Q: What does r2SCAN on HSE06 geometries give for a complex of an Al-for-Hf substitution and a Ta-for-Hf substitution (AlHf–TaHf) in m-HfO$_{2}$ (charge -1, spin 1/2, about C1 symmetry, nucleus: O with 1 Al at 2.10 Å, 2 Hf at 2.15 to 2.36 Å and 1 Ta at 2.23 Å, 2.23 Å from the atom with the most spin)?
A: The ¹⁷O quadrupole coupling constant is 1.59 MHz and the net spin within the atom's Voronoi cell is 0.031 electrons.